Compound & System & Method & Remark & Result \\
\hline
ferroelectric t-BaTiO$_{3}$(001) (P4mm) between (001)-oriented chromium plates with no voltage across them & 17 cation planes thick, ending in BaO, bcc Cr strained to fit the film, started as one domain, polarity named as it started & RPBE on r2SCAN+rVV10 geometries & the same calculation in HSE06 missed its lab check; the film split into two opposed domains, so its polarization and field are only means; carriers spilled into the film in r2SCAN+rVV10, so barriers and fields reflect a pinned band edge, not the interface; rough, as the potential in the film isn't linear & electron barrier height for polarization directed away from the interface -0.47 eV; electron SBH at the interface on the head side of the polarization vector -0.48 eV; p-type Schottky barrier with polarisation pointing away from the interface 2.30 eV; hole barrier height for polarization directed toward the interface 2.31 eV \\
short-circuited metal-insulator-metal stack (metal: Mo(110), insulator: wurtzite Al$_{0.67}$Sc$_{0.33}$N(0001)) & 8 cation planes thick, ordered alloy with zigzag chains of the rarer cation, at -2% biaxial strain, bcc Mo strained to fit the film, abrupt single-domain model & PBEsol with a finer k-mesh on r2SCAN+rVV10 geometries & the same calculation in HSE06 missed its lab check; the electrode is strained by up to 6.3% & electron barrier height for polarization directed away from the interface 0.90 eV; electron SBH at the interface on the head side of the polarization vector 1.50 eV; p-type Schottky barrier with polarisation pointing away from the interface 2.19 eV; hole barrier height for polarization directed toward the interface 1.59 eV \\
short-circuited Ru(0001)/HfO$_{2}$(111)/Ru(0001) capacitor with a polar Pca2_1 film & 6 cation planes thick, hcp Ru strained to fit the film, abrupt single-domain model, polarization counted from cubic fluorite, with 1/2 O removed for each outermost cation at its top interface, polarized toward the top interface & r2SCAN+rVV10 & the same calculation in HSE06 missed its lab check & electron barrier height for polarization directed away from the interface 2.00 eV; electron SBH at the interface on the head side of the polarization vector 1.84 eV; p-type Schottky barrier with polarisation pointing away from the interface 2.92 eV; hole barrier height for polarization directed toward the interface 3.09 eV \\
short-circuited metal-insulator-metal stack (metal: Pt(111), insulator: wurtzite Al$_{0.67}$Sc$_{0.33}$N(0001)) & 8 cation planes thick, ordered alloy with zigzag chains of the rarer cation, fcc Pt strained to fit the film, single domain, with 1/3 F added for each outermost cation at its top interface, polarized away from the top interface & LDA on r2SCAN+rVV10 geometries & the same calculation in HSE06 missed its lab check; an interface reacted & electron barrier height for polarization directed away from the interface 1.71 eV; electron SBH at the interface on the head side of the polarization vector 1.81 eV; p-type Schottky barrier with polarisation pointing away from the interface 1.10 eV; hole barrier height for polarization directed toward the interface 1.00 eV \\
a shorted capacitor of wurtzite ZnO (0001) between O-ended IrO2(101) electrodes & 8 cation planes thick, rutile IrO2 strained to fit the film, abrupt single-domain model & LDA on r2SCAN+rVV10 geometries & the same calculation in HSE06 missed its lab check; sensitive to spin; a band edge is near the Fermi level in r2SCAN+rVV10, so carriers may spill into the film & electron barrier height for polarization directed away from the interface 0.32 eV; electron SBH at the interface on the head side of the polarization vector -0.29 eV; p-type Schottky barrier with polarisation pointing away from the interface 0.44 eV; hole barrier height for polarization directed toward the interface 1.05 eV \\
short-circuited Mo(110)/ZrO$_{2}$(001)/Mo(110) capacitor with a polar Pca2_1 film & 8 cation planes thick, bcc Mo strained to fit the film, abrupt single-domain model, polarization counted from cubic fluorite, with 1/2 O added for each outermost cation at its top interface, polarized away from the top interface & PBEsol with a finer k-mesh on r2SCAN+rVV10 geometries & the same calculation in HSE06 missed its lab check & electron barrier height for polarization directed away from the interface 1.04 eV; electron SBH at the interface on the head side of the polarization vector 1.26 eV; p-type Schottky barrier with polarisation pointing away from the interface 2.79 eV; hole barrier height for polarization directed toward the interface 2.58 eV \\
Pt(001)/BaTiO$_{3}$(001)/SrRuO$_{3}$(001) capacitor, listed top to bottom, with SrO-ended SrRuO$_{3}$ and tetragonal P4mm BaTiO$_{3}$, in short circuit & 17 cation planes thick, ending in TiO2, cubic perovskite SrRuO3 and fcc Pt strained to fit the film, abrupt single-domain model, polarized away from the top interface, reached by spontaneous reversal from the opposite polarity & PBEsol on r2SCAN+rVV10 geometries & the same calculation in HSE06 missed its lab check; sensitive to spin; a band edge is near the Fermi level in r2SCAN+rVV10, so carriers may spill into the film & electron barrier height for polarization directed away from the interface 0.27 eV; electron SBH at the interface on the head side of the polarization vector 0.02 eV; p-type Schottky barrier with polarisation pointing away from the interface 1.55 eV; hole barrier height for polarization directed toward the interface 1.80 eV \\
a shorted capacitor of tetragonal (P4mm) PbZr0.5Ti0.5O3 (001) between Rh(001) electrodes & 17 cation planes thick, ending in (Zr,Ti)O2, ordered alloy, fcc Rh strained to fit the film, abrupt single-domain model & RPBE on r2SCAN+rVV10 geometries & the same calculation in HSE06 missed its lab check; the electrode is strained by up to 6.0% & electron barrier height for polarization directed away from the interface 1.26 eV; electron SBH at the interface on the head side of the polarization vector 0.35 eV; p-type Schottky barrier with polarisation pointing away from the interface 1.24 eV; hole barrier height for polarization directed toward the interface 2.15 eV \\
short-circuited metal-insulator-metal stack (metal: Mo(110), insulator: wurtzite Ga$_{0.67}$Sc$_{0.33}$N(0001)) & 8 cation planes thick, ordered alloy with zigzag chains of the rarer cation, bcc Mo strained to fit the film, single domain & RPBE on r2SCAN+rVV10 geometries & the same calculation in HSE06 missed its lab check; the electrode is strained by up to 5.2%; an interface reacted & electron barrier height for polarization directed away from the interface 1.18 eV; electron SBH at the interface on the head side of the polarization vector 1.28 eV; p-type Schottky barrier with polarisation pointing away from the interface 1.99 eV; hole barrier height for polarization directed toward the interface 1.89 eV \\
capacitor stack at 0 V (film: wurtzite Ga$_{0.67}$Sc$_{0.33}$N (0001), both electrodes: Hf (0001)) & 8 cation planes thick, ordered alloy with zigzag chains of the rarer cation, hcp Hf strained to fit the film, single domain & PBEsol on r2SCAN+rVV10 geometries & the same calculation in HSE06 missed its lab check; an interface reacted; rough, as the potential in the film isn't linear & electron barrier height for polarization directed away from the interface 0.67 eV; electron SBH at the interface on the head side of the polarization vector 1.04 eV; p-type Schottky barrier with polarisation pointing away from the interface 2.31 eV; hole barrier height for polarization directed toward the interface 1.94 eV \\
shorted metal-ferroelectric-metal structure of Pca2_1 Hf$_{0.5}$Zr$_{0.5}$O$_{2}$(001) with Ta-terminated TaN(111) as top and bottom electrodes & 8 cation planes thick, ordered alloy, rock-salt TaN strained to fit the film, abrupt single-domain model, polarization counted from cubic fluorite, with 1/2 O added for each outermost cation at its top interface, polarized away from the top interface & TASK on r2SCAN+rVV10 geometries & the same calculation in HSE06 missed its lab check; an electrode reconstructed & electron barrier height for polarization directed away from the interface 0.95 eV; electron SBH at the interface on the head side of the polarization vector 2.14 eV; p-type Schottky barrier with polarisation pointing away from the interface 4.42 eV; hole barrier height for polarization directed toward the interface 3.22 eV \\
capacitor stack at 0 V (film: wurtzite Al$_{0.67}$Sc$_{0.33}$N (0001), both electrodes: Ru (0001)) & 8 cation planes thick, ordered alloy with zigzag chains of the rarer cation, hcp Ru strained to fit the film, abrupt single-domain model, with 1/3 N removed for each outermost cation at its top interface, polarized toward the top interface & PBEsol on r2SCAN+rVV10 geometries & the same calculation in HSE06 missed its lab check & electron barrier height for polarization directed away from the interface 1.09 eV; electron SBH at the interface on the head side of the polarization vector 0.61 eV; p-type Schottky barrier with polarisation pointing away from the interface 1.63 eV; hole barrier height for polarization directed toward the interface 2.10 eV \\
short-circuited metal-insulator-metal stack (metal: Pt(111), insulator: wurtzite AlN(0001)) & 8 cation planes thick, fcc Pt strained to fit the film, single domain, with 1/3 O added for each outermost cation at its top interface, polarized away from the top interface & HSE06 band edges on the r2SCAN+rVV10 line-up & this method missed its lab check; an electrode reconstructed; an interface reacted & electron barrier height for polarization directed away from the interface 3.42 eV; electron SBH at the interface on the head side of the polarization vector 3.56 eV; p-type Schottky barrier with polarisation pointing away from the interface 2.26 eV; hole barrier height for polarization directed toward the interface 2.11 eV \\
shorted metal-ferroelectric-metal structure of Pca2_1 ZrO$_{2}$(001) with Ti-terminated TiC(111) as top and bottom electrodes & 8 cation planes thick, rock-salt TiC strained to fit the film, abrupt single-domain model, polarization counted from cubic fluorite & spin-polarized r2SCAN+rVV10 on geometries relaxed without spin & the same calculation in HSE06 missed its lab check; the film became distorted at an interface & electron barrier height for polarization directed away from the interface 0.53 eV; electron SBH at the interface on the head side of the polarization vector 0.40 eV; p-type Schottky barrier with polarisation pointing away from the interface 3.87 eV; hole barrier height for polarization directed toward the interface 3.99 eV \\
MoN(0001)/w-Zn$_{0.67}$Mg$_{0.33}$O(0001)/MoN(0001) junction in short circuit with Mo termination of both electrodes & 8 cation planes thick, ordered alloy with zigzag chains of the rarer cation, NiAs-type MoN strained to fit the film, single domain & PBEsol with a finer k-mesh on r2SCAN+rVV10 geometries & the same calculation in HSE06 missed its lab check; an interface reacted; carriers spilled into the film in r2SCAN+rVV10, so barriers and fields reflect a pinned band edge, not the interface & electron barrier height for polarization directed away from the interface -0.53 eV; electron SBH at the interface on the head side of the polarization vector -0.95 eV; p-type Schottky barrier with polarisation pointing away from the interface 2.16 eV; hole barrier height for polarization directed toward the interface 2.58 eV \\
short-circuited Mo(110)/Hf$_{0.5}$Zr$_{0.5}$O$_{2}$(001)/Mo(110) capacitor with a polar Pca2_1 film & 8 cation planes thick, ordered alloy, bcc Mo strained to fit the film, abrupt single-domain model, polarization counted from cubic fluorite, with Nb in place of the metal of the electrode's first plane at its top interface, polarized toward the top interface & TASK on r2SCAN+rVV10 geometries & the same calculation in HSE06 missed its lab check & electron barrier height for polarization directed away from the interface 1.86 eV; electron SBH at the interface on the head side of the polarization vector 1.43 eV; p-type Schottky barrier with polarisation pointing away from the interface 3.48 eV; hole barrier height for polarization directed toward the interface 3.92 eV \\
WN(0001)/w-GaN(0001)/WN(0001) junction in short circuit with W termination of both electrodes & 8 cation planes thick, NiAs-type WN strained to fit the film, single domain & self-consistent HSE06 on r2SCAN+rVV10 geometries & the same calculation in HSE06 missed its lab check; an interface reacted; carriers spilled into the film in r2SCAN+rVV10, so barriers and fields reflect a pinned band edge, not the interface; in GaN, electron barriers came out too high and hole barriers too low; a hybrid is unreliable in the metal & electron barrier height for polarization directed away from the interface -0.06 eV; electron SBH at the interface on the head side of the polarization vector 0.74 eV; p-type Schottky barrier with polarisation pointing away from the interface 3.30 eV; hole barrier height for polarization directed toward the interface 2.50 eV \\
shorted metal-ferroelectric-metal structure of Pca2_1 ZrO$_{2}$(001) with Zr-terminated ZrN(111) as top and bottom electrodes & 8 cation planes thick, rock-salt ZrN strained to fit the film, abrupt single-domain model, polarization counted from cubic fluorite & PBEsol on r2SCAN+rVV10 geometries & the same calculation in HSE06 missed its lab check; the electrode is strained by up to 6.2%; a band edge is near the Fermi level in r2SCAN+rVV10, so carriers may spill into the film; electrons in the film probably pin an interface's barrier & electron barrier height for polarization directed away from the interface 0.65 eV; electron SBH at the interface on the head side of the polarization vector 0.16 eV \\
a shorted capacitor of monoclinic (P21/c) ZrO2 (001) between O-ended IrO2(100) electrodes & 8 cation planes thick, clamped to the polar phase's lattice, twofold axis a along the polar phase's long axis, rutile IrO2 strained to fit the film, single domain & spin-polarized r2SCAN+rVV10 on geometries relaxed without spin & the same calculation in HSE06 missed its lab check; an electrode reconstructed & conduction band offset from the electrode Fermi level, mean of both interfaces 2.08 eV; Φ$_{Bp}$ (mean of top and bottom interfaces) 2.11 eV \\
Pca2_1 Hf$_{0.5}$Zr$_{0.5}$O$_{2}$(111) ferroelectric capacitor with Ir(111) electrodes under short-circuit boundary conditions & 6 cation planes thick, ordered alloy, fcc Ir strained to fit the film, abrupt single-domain model, polarization counted from cubic fluorite, with 1/2 O removed and 1/2 N added for each outermost cation at its top interface, polarized toward the top interface & TASK on r2SCAN+rVV10 geometries & the same calculation in HSE06 missed its lab check & electron barrier height for polarization directed away from the interface 2.51 eV; electron SBH at the interface on the head side of the polarization vector 2.11 eV; p-type Schottky barrier with polarisation pointing away from the interface 2.80 eV; hole barrier height for polarization directed toward the interface 3.20 eV \\
shorted metal-ferroelectric-metal structure of Pca2_1 Hf$_{0.5}$Zr$_{0.5}$O$_{2}$(001) with Ti-terminated TiN(111) as top and bottom electrodes & 8 cation planes thick, ordered alloy, rock-salt TiN strained to fit the film, abrupt single-domain model, polarization counted from cubic fluorite, with Nb in place of all the outermost cations and 1/2 O added for each outermost cation at its top interface, polarized toward the top interface & spin-polarized r2SCAN+rVV10 on geometries relaxed without spin & the same calculation in HSE06 missed its lab check & electron barrier height for polarization directed away from the interface 0.94 eV; electron SBH at the interface on the head side of the polarization vector 1.33 eV; p-type Schottky barrier with polarisation pointing away from the interface 3.68 eV; hole barrier height for polarization directed toward the interface 3.28 eV \\
short-circuited W(110)/HfO$_{2}$(001)/W(110) capacitor with a polar Pca2_1 film & 8 cation planes thick, bcc W strained to fit the film, abrupt single-domain model, polarization counted from cubic fluorite, with 1/2 O added and 1/2 H added for each outermost cation at its top interface, polarized away from the top interface & PBEsol with a finer k-mesh on r2SCAN+rVV10 geometries & the same calculation in HSE06 missed its lab check & electron barrier height for polarization directed away from the interface 1.75 eV; electron SBH at the interface on the head side of the polarization vector 2.08 eV; p-type Schottky barrier with polarisation pointing away from the interface 2.64 eV; hole barrier height for polarization directed toward the interface 2.31 eV \\
a shorted capacitor of wurtzite Al0.67Sc0.33N (0001) between W(110) electrodes & 8 cation planes thick, ordered alloy with zigzag chains of the rarer cation, bcc W strained to fit the film, abrupt single-domain model, with 1/3 N removed for each outermost cation at its top interface, polarized away from the top interface & LDA on r2SCAN+rVV10 geometries & the same calculation in HSE06 missed its lab check & electron barrier height for polarization directed away from the interface 0.70 eV; electron SBH at the interface on the head side of the polarization vector 1.16 eV; p-type Schottky barrier with polarisation pointing away from the interface 2.09 eV; hole barrier height for polarization directed toward the interface 1.63 eV \\
a shorted capacitor of polar (Pca21) ZrO2 (001) between Re(0001) electrodes & 8 cation planes thick, hcp Re strained to fit the film, abrupt single-domain model, polarization counted from cubic fluorite & RPBE on r2SCAN+rVV10 geometries & the same calculation in HSE06 missed its lab check; the electrode is strained by up to 6.0% & electron barrier height for polarization directed away from the interface 1.22 eV; electron SBH at the interface on the head side of the polarization vector 2.08 eV; p-type Schottky barrier with polarisation pointing away from the interface 2.75 eV; hole barrier height for polarization directed toward the interface 1.90 eV \\